Compound & Symmetry & Case & Functional & Remark & Result \\
\hline
CaAg2Si2 & I4/mmm & -2.4% biaxial strain in the (100) plane & PBEsol & - & D(E) averaged from about 0.2 eV below to about 0.2 eV above E$_F$ 0.272 states/eV per atom; E$_{strained}$ − E$_{unstrained}$ 13.10 meV/atom; average in-plane stress (σ$_{xx}$ + σ$_{yy}$)/2 (tensile > 0) -4.877 GPa \\
Au$_2$InBi & P4/mmm, tetragonal & -2.25% uniaxial strain along [100], other dimensions held & HSE06 & doubtful: the k-mesh, or the interpolation on it, may be too coarse & D(E) averaged from about 0.2 eV below to about 0.2 eV above E$_F$ 0.413 states/eV per atom; Fermi velocity averaged over the Fermi surface 9.818 10⁵ m/s; E$_{strained}$ − E$_{unstrained}$ 2.020 meV/atom; uniaxial stress (+ tensile, − compressive) -1.336 GPa \\
Al3Y3AgCuIn & P-6 & - & PBEsol & - & D(E) averaged from about 0.2 eV below to about 0.2 eV above E$_F$ 0.423 states/eV per atom \\
WPBi & I4/mmm, tetragonal & - & rev-vdW-DF2 & - & D(E) averaged from about 0.2 eV below to about 0.2 eV above E$_F$ 0.519 states/eV per atom \\
Al3Se4 & R-3m & - & r2SCAN+D3(BJ) & - & D(E) averaged from about 0.2 eV below to about 0.2 eV above E$_F$ 0.169 states/eV per atom \\
Lu$_3$ScHfN$_4$ & Cm, monoclinic & +3% shear strain between [010] and [100] & WC & - & D(E) averaged from about 0.2 eV below to about 0.2 eV above E$_F$ 0.300 states/eV per atom \\
ZrNb$_3$Si$_2$ & Fmm2, orthorhombic & - & SOGGA11 & - & D(E) averaged from about 0.2 eV below to about 0.2 eV above E$_F$ 0.693 states/eV per atom \\
Sc$_5$HfAg$_4$ & P4/mmm, tetragonal & - & vdW-DF-cx & - & D(E) averaged from about 0.2 eV below to about 0.2 eV above E$_F$ 0.988 states/eV per atom \\
ordered Hf$_{0.5}$Zr$_{1.5}$MoSi$_2$ & Amm2, orthorhombic & +1% biaxial strain in the (001) plane & r2SCAN & - & D(E) averaged from about 0.2 eV below to about 0.2 eV above E$_F$ 0.341 states/eV per atom; E$_{strained}$ − E$_{unstrained}$ 3.537 meV/atom; average in-plane stress (σ$_{xx}$ + σ$_{yy}$)/2 (tensile > 0) 3.259 GPa \\
V$_3$Fe & Pm$\bar{3}$n, cubic & - & PBEsol+SOC & - & D(E) averaged from about 0.2 eV below to about 0.2 eV above E$_F$ 0.816 states/eV per atom \\
VMoB & Cmcm & - & PBEsol & - & D(E) averaged from about 0.2 eV below to about 0.2 eV above E$_F$ 0.466 states/eV per atom \\
Mg4GaPb5 & P4/mmm & on the lattice of Mg4GaSn5 & optB88-vdW & - & D(E) averaged from about 0.2 eV below to about 0.2 eV above E$_F$ 0.390 states/eV per atom \\
Al$_3$AsSb$_2$ & Cm, monoclinic & on the lattice of Ga3AsSb2 & BEEF-vdW & - & D(E) averaged from about 0.2 eV below to about 0.2 eV above E$_F$ 0.392 states/eV per atom \\
PtNi5 & P-62m & - & r2SCAN & - & D(E) averaged from about 0.2 eV below to about 0.2 eV above E$_F$ 1.465 states/eV per atom; DOS spin polarization near E$_F$ -81.06 %; maximum local spin moment 0.793 Bohr magnetons \\
HfPd$_2$Se$_6$ & C2/m, monoclinic & +2% biaxial strain in the (010) plane, other dimensions held & rVV10 & - & D(E) averaged from about 0.2 eV below to about 0.2 eV above E$_F$ 0.166 states/eV per atom; E$_{strained}$ − E$_{unstrained}$ 4.255 meV/atom; average in-plane stress (σ$_{xx}$ + σ$_{yy}$)/2 (tensile > 0) 1.386 GPa \\
Ir3AgCu4 & Cm & -1% biaxial strain in the (001) plane & GAM & - & D(E) averaged from about 0.2 eV below to about 0.2 eV above E$_F$ 1.079 states/eV per atom \\
WNb & Cmme & - & r2SCAN & - & D(E) averaged from about 0.2 eV below to about 0.2 eV above E$_F$ 0.646 states/eV per atom; Fermi velocity averaged over the Fermi surface 6.014 10⁵ m/s \\
1T-NiTe$_2$ & - & - & r2SCAN+rVV10 & - & D(E) averaged from about 0.2 eV below to about 0.2 eV above E$_F$ 0.507 states/eV per atom; Fermi velocity averaged over the Fermi surface 5.736 10⁵ m/s; total energy with respect to the R$\bar{3}$m structure -53.18 meV/atom \\
PbZnS2 & P4/mmm & on the lattice of PbZnSe2 & r2SCAN & - & D(E) averaged from about 0.2 eV below to about 0.2 eV above E$_F$ 0.180 states/eV per atom; Fermi velocity averaged over the Fermi surface 6.476 10⁵ m/s \\
ScVIr6 & P4/mmm & +0.75% shear strain between [100] and [001] & PBEsol & - & D(E) averaged from about 0.2 eV below to about 0.2 eV above E$_F$ 0.756 states/eV per atom; E$_{strained}$ − E$_{unstrained}$ 0.602 meV/atom; τ 1.813 GPa \\
RbCd$_4$Bi$_3$ & P4/mmm, tetragonal & - & LDA & - & D(E) averaged from about 0.2 eV below to about 0.2 eV above E$_F$ 0.206 states/eV per atom \\
MoSiC$_2$ & P$\bar{4}$m2, tetragonal & - & AM05 & - & D(E) averaged from about 0.2 eV below to about 0.2 eV above E$_F$ 0.664 states/eV per atom; Fermi velocity averaged over the Fermi surface 3.973 10⁵ m/s \\
MnCo$_7$ & Fm$\bar{3}$m, cubic & - & PBEsol & - & D(E) averaged from about 0.2 eV below to about 0.2 eV above E$_F$ 1.456 states/eV per atom; DOS spin polarization near E$_F$ -18.51 %; maximum local spin moment 1.876 Bohr magnetons; magnetocrystalline anisotropy energy (positive for an easy axis) 0.000 meV/atom; MAE per unit volume (positive for easy-axis anisotropy) 0.000 MJ/m³; orbital moment m$_{orb}$ of the most strongly magnetic element 0.018 Bohr magnetons \\
VAu & P4/mmm, tetragonal & - & LDA & not the ground state; doubtful & D(E) averaged from about 0.2 eV below to about 0.2 eV above E$_F$ 1.181 states/eV per atom; Fermi velocity averaged over the Fermi surface 3.614 10⁵ m/s \\